one-shot HSE06 on r2SCAN+rVV10 orbitals and geometries run on freestanding (100)-oriented tetragonal HfO2 (P42/nmc) thin film with a thickness of 8 cation layers, Miller indices referred to a 3.6 × 3.6 × 5.2 Å cell, 3 H2O adsorbed per 37 Å² surface cell on each side (remark: the same calculation in r2SCAN+rVV10 missed its lab check; it may have no barrier to the lower form; only metastable) finished: γ_surf (mean of both faces, relative to the crystal and free H2O at 0 K) = -0.19 J m⁻²
HSE06 on r2SCAN+rVV10 geometries run on unsupported 4-cation-layer ZrO2 (100) slab cleaved from the monoclinic P21/c phase, no adsorbates (remark: not checked against measurements) finished: γ_surf (mean of both faces) = 1.62 J m⁻², relative energy with the bulk monoclinic (P21/c) phase set to zero = 699.0 meV per cation, absolute vacuum-level difference between the two surfaces = 0.02 eV